DFT-HSE06 gives the (100) surface of ZrRhAg2 (I4/mmm) (5.7 Å film) a density of states within about 0.2 eV of the Fermi level of 0.432 states/eV per atom.